First-principles data

compound & space group & system & functional & theoretical bandgap [eV] \\
\hline
Pd5Ag2Cu2Sn3 & Imm2 & +1.2% uniaxial strain along [001] & HSE06 hybrid DFT & 0.00 \\
tetragonal CHN & I4mm & P = 1 GPa & HISS & 8.87 \\
Pt$_{3}$Hf$_{2}$Ca & P4/mmm & - & DFT (PBEsol) & 0.00 \\
AuO & P21/c & - & DFT (PBEsol) & 0.16 \\